Calculated properties

formula; case; functional; remark; ionization potential of the positively poled surface [eV]; ionization potential (IP) of the negative polar face [eV]; E_vac − E_CBM at the positive polar face [eV]; EA of the negatively polarized surface [eV]
free-standing (001) slab of polar orthorhombic (Pca21) Hf0.5Zr0.5O2 with 6 cation layers; polar axis along c, alternating Hf/Zr layers, uptake of 2 H2O per 26 Å² on each face, face polarity labels taken from the as-cut slab; HSE06 on r2SCAN+rVV10 geometries; "not checked against measurements; the film left that phase as it relaxed, and what it became depends on the search; sensitive to the arrangement of H; the k-mesh can miss a band edge"; 5.73; 6.18; 0.64; 1.08